Task: estimate the PET-OMAD-S (machine-learned potential) result for B12AsP (R3m).
Answer: heat of formation -0.2 eV atom⁻¹

Q: What does rVV10 give for HfTa2Pt2S10 (C2/m) (remark: without LO-TO splitting)?
A: The highest Γ-point phonon frequency is 356 cm⁻¹.

Task: estimate the GGA-PBEsol result for NbPt3 (Pm-3m).
Answer: density of states within about 0.2 eV of the Fermi energy 1.340 states/eV per atom and Fermi-surface average of v_F 2.407 10⁵ m/s

Q: What does GGA-PBEsol give for CdSn2ZnO4 (Pm)?
A: The mean atomic volume is 15 Å^3/atom.